First-principles data

## tetragonal In1 S1 Se2 Y4 (I4/mmm)
LDA results
energy of formation: -1.7 eV/atom